Computed values

Crystal  Symmetry  Method  Remark  Energy of mixing from Nb2VCr and Nb2ZrCr in the P4/mmm structure [meV/atom]
Nb6Zr2VCr3  Cmmm  SOGGA11  doubtful: it includes the strain energy of another functional's geometry  26.11